| compound | space group | case | functional | distance from Ga to Ge (the 4 nearest Ge) [Å] |
|---|---|---|---|---|
| diamond-cubic Ge | Fd-3m | Ga on Ge's site, charge -1 | DFT-PBEsol | 2.43 |